When Ti$_3$SnSe$_8$ (P$\bar{3}$m1, trigonal) is calculated with PBE+D3(BJ), the electronic DOS in a window of about ±0.4 eV centered on the Fermi energy is 0.341 states/eV per atom.
When Li$_7$Pb$_2$ (Cmmm, orthorhombic) is calculated with PBEsol, the electronic DOS in a window of about ±0.4 eV centered on the Fermi energy is 0.196 states/eV per atom.
When a F-for-N substitution (F$_{\mathrm{N}}$) (next to 6 Ti) in HfTi$_2$N$_3$ (P$\bar{3}$m1, trigonal) (on 1 of 12 sublattice sites) is calculated with r²SCAN+rVV10+SOC, the electronic DOS in a window of about ±0.4 eV centered on the Fermi energy is 0.402 states/eV per atom.
We ran PBE on CsKTaCl$_6$ (I$\bar{4}$m2, tetragonal) (remark: doubtful: the average over energy may be far from the value at the Fermi level itself, and can even change the other way) and found that its electronic DOS in a window of about ±0.4 eV centered on the Fermi energy is 0.554 states/eV per atom.
We ran PBE+rVV10L on the (010) facet of orthorhombic NiGe (7.0 Å slab) and found that its electronic DOS in a window of about ±0.4 eV centered on the Fermi energy is 0.557 states/eV per atom.
We ran PBEsol on a Li-for-Ni substitution (Li$_{\mathrm{Ni}}$) (9-fold site) in YNiAl (P31m, trigonal) (on 1 of 9 sublattice sites) and found that its electronic DOS in a window of about ±0.4 eV centered on the Fermi energy is 0.736 states/eV per atom.
When a Si-for-Al substitution (Si$_{\mathrm{Al}}$) in MoSi2-type Cr$_2$Al (x_Si = 20%) is calculated with PBEsol, the electronic DOS in a window of about ±0.4 eV centered on the Fermi energy is 0.757 states/eV per atom.
We ran RPBE on a Bi-for-Sn substitution (Bi$_{\mathrm{Sn}}$) (site 1 of 2) in Au$_3$Ag$_3$Sn$_2$ (P$\bar{6}$m2, hexagonal) (x_Bi = 16.7%) (remark: doubtful) and found that its electronic DOS in a window of about ±0.4 eV centered on the Fermi energy is 0.310 states/eV per atom.
When Li$_2$ZnSi$_3$ (Cm, monoclinic) is calculated with PBE, the electronic DOS in a window of about ±0.4 eV centered on the Fermi energy is 0.166 states/eV per atom.
When an Al-for-Ga substitution (Al$_{\mathrm{Ga}}$) in A15 Mo$_3$Ga (on 1 of 8 sublattice sites) is calculated with PBE, the electronic DOS in a window of about ±0.4 eV centered on the Fermi energy is 0.463 states/eV per atom.
We ran rev-vdW-DF2 on a neutral Se vacancy defect (Vac$_{\mathrm{Se}}$) (next to 1 Mo and 2 W) in NbW$_2$MoSe$_8$ (Pmm2, orthorhombic) (calculated in a cell of 24 atoms) and found that its electronic DOS in a window of about ±0.4 eV centered on the Fermi energy is 0.382 states/eV per atom.
We ran WC on Ta$_2$Nb$_2$AsP$_3$ (Pmm2, orthorhombic) and found that its electronic DOS in a window of about ±0.4 eV centered on the Fermi energy is 0.231 states/eV per atom.
When Cd$_3$Pr (Fm$\bar{3}$m, cubic) is calculated with PBEsol (remark: not the ground state), the electronic DOS in a window of about ±0.4 eV centered on the Fermi energy is 1.901 states/eV per atom, the near-E$_F$ spin polarization is 79.79 % and the largest local spin magnetic moment μ$_{spin}$ is 2.213 Bohr magnetons.
When Ge15P (C2/m) (far pair) is calculated with GFN1-xTB (tight binding), the electronic DOS in a window of about ±0.4 eV centered on the Fermi energy is 0.109 states/eV per atom and the pairwise interaction energy ΔE$_{int}$ (positive = repulsive) is -0.153 eV.
We ran PBEsol on C14 ScOs$_2$ and found that its electronic DOS in a window of about ±0.4 eV centered on the Fermi energy is 0.894 states/eV per atom.
When Ti$_2$CN (R$\bar{3}$m, rhombohedral) is calculated with r²SCAN, the electronic DOS in a window of about ±0.4 eV centered on the Fermi energy is 0.302 states/eV per atom.
We ran rVV10 on a neutral native Sb interstitial (Sb$_{\mathrm{i}}$) in SbOBr$_3$ (C2/m, monoclinic) (calculated in a cell of 30 atoms) (remark: doubtful: the average over energy may be far from the value at the Fermi level itself, and can even change the other way) and found that its electronic DOS in a window of about ±0.4 eV centered on the Fermi energy is 0.310 states/eV per atom.
We ran r²SCAN on P substituting for C (next to 3 Nb and 3 Ti) in NbTi3C4 (R-3m) (25% P) and found that its electronic DOS in a window of about ±0.4 eV centered on the Fermi energy is 0.323 states/eV per atom.
When HfZr$_2$Ti$_2$N$_5$ (I4/mmm, tetragonal) is calculated with PBE, the electronic DOS in a window of about ±0.4 eV centered on the Fermi energy is 0.406 states/eV per atom.
We ran PBEsol on a B-for-C substitution (B$_{\mathrm{C}}$) (next to 2 Mn and 4 Nb) in NbMnC (Pnc2, orthorhombic) (on 1 of 8 sublattice sites) and found that its electronic DOS in a window of about ±0.4 eV centered on the Fermi energy is 0.719 states/eV per atom, its near-E$_F$ spin polarization is 15.26 %, its total spin moment m$_s$ of the cell is 9.89 Bohr magnetons and its largest local spin magnetic moment μ$_{spin}$ is 1.543 Bohr magnetons.
When Hf2Ti3N5 (Immm) is calculated with r²SCAN, the electronic DOS in a window of about ±0.4 eV centered on the Fermi energy is 0.385 states/eV per atom.
When CuZn (R$\bar{3}$m, rhombohedral) is calculated with PBE, the electronic DOS in a window of about ±0.4 eV centered on the Fermi energy is 0.242 states/eV per atom.
We ran PBE+D3(BJ) on Pt$_5$SSe$_5$Te$_4$ (Cm, monoclinic) and found that its electronic DOS in a window of about ±0.4 eV centered on the Fermi energy is 0.306 states/eV per atom.
We ran PBEsol on S substituting for P (next to 3 Mo, 1 Ta and 2 W) in TaWMo2P4 (Amm2) (25% S) and found that its electronic DOS in a window of about ±0.4 eV centered on the Fermi energy is 0.458 states/eV per atom.
When Mo substituting for Ta (site 3 of 3) in TaNbN2 (P3m1) (11.1% Mo) is calculated with PBEsol, the electronic DOS in a window of about ±0.4 eV centered on the Fermi energy is 0.185 states/eV per atom.
When Ta substituting for Ti in HfZrTi2Si8 (Cm) (1 in 4) is calculated with LDA, the electronic DOS in a window of about ±0.4 eV centered on the Fermi energy is 0.325 states/eV per atom.
When B20 NiSi (P213) is calculated with r²SCAN, the electronic DOS in a window of about ±0.4 eV centered on the Fermi energy is 0.321 states/eV per atom.
When Mo$_2$N (P6$_3$/mmc, hexagonal) is calculated with AM05, the electronic DOS in a window of about ±0.4 eV centered on the Fermi energy is 0.713 states/eV per atom.
We ran PBEsol on a W-for-Mo substitution (W$_{\mathrm{Mo}}$) in TaNbMo$_2$Al$_{12}$ (Pmmm, orthorhombic) (on 1 of 4 sublattice sites) (remark: doubtful: the cell isn't fully relaxed) and found that its electronic DOS in a window of about ±0.4 eV centered on the Fermi energy is 0.400 states/eV per atom.
We ran PBEsol on a vanadium-for-Sc substitution in cubic ScN (on 1 of 16 sublattice sites) (remark: doubtful) and found that its electronic DOS in a window of about ±0.4 eV centered on the Fermi energy is 0.165 states/eV per atom and its near-E$_F$ spin polarization is 17.38 %.
We ran r²SCAN on HfNb$_2$Zr$_3$C$_3$N$_3$ (P31m, trigonal) and found that its electronic DOS in a window of about ±0.4 eV centered on the Fermi energy is 0.222 states/eV per atom.
We ran PBEsol on a neutral Hf vacancy defect (Vac$_{\mathrm{Hf}}$) (site 2 of 3) in Hf$_5$CN$_4$ (Immm, orthorhombic) (calculated in a cell of 30 atoms) and found that its electronic DOS in a window of about ±0.4 eV centered on the Fermi energy is 0.229 states/eV per atom.